We ran DFT (r2SCAN) on Cr2Si2O7 in C2/m and found that its volumetric mass density is 3.93 g cm⁻³, its E_hull (compound itself excluded from the hull) is 95 meV/atom and its energy of cohesion is 5.95 eV per atom.